clean Si(001)-2×1, band of the As-H stretch of AsH2 bonded to Si (the lower in wavenumber of 2 such; one mode per cell) at the reacting site after the step AsH3(g) → AsH2* + H* (at the two atoms of one dimer (bare Si and bare Ge)), 2.4 nm² cell / PBEsol (remark: not checked against measurements; the product may have lower forms; rough, from few k-points) / integrated IR absorption intensity per cell, summed over both in-plane polarisations: 17 km/mol
a-SiO₂ with OSi(CH3)3 and OH surface densities of 2.1 and 2.1 nm⁻², band of the symmetric C-H stretch of CH3 bonded to Si (9 modes per cell), 1.5 nm² cell / PBEsol (remark: not checked against measurements; one small patch, and a learned potential made the glass; rough, from few k-points) / integrated IR absorption intensity per cell, summed over both in-plane polarisations: 9.1 km/mol
hydroxylated monoclinic HfO₂(1̄11) slab carrying 2.3 bridging and 2.3 terminal OH groups per square nanometer, band of the Si-N stretch of N bonded to two C, Hf and Si (mixed with the skeletal bend at N bonded to two C, Hf and Si; symmetric Si-C stretch of CH3 bonded to Si; one mode per cell) at the reacting site after the step O-H* + SiMe2(NMe2)2 → O-SiMe2(NMe2)* + HNMe2, 1.3 nm² cell / rev-vdW-DF2 (remark: not checked against measurements; the product may have lower forms) / infrared band strength per cell for out-of-plane polarisation: 11 km/mol
clean Si0.75Ge0.25(001)-2×1, band of the Si-H stretch of SiH bonded to Ge and two Si (one mode per cell) at the reacting site after the step SiH4(g) → SiH3* + H* (at the two atoms of one dimer (bare Si and bare Si)), 2.4 nm² cell / PBEsol (remark: not checked against measurements; the product may have lower forms; rough, from few k-points) / integrated IR absorption intensity per cell, summed over both in-plane polarisations: 8.1 km/mol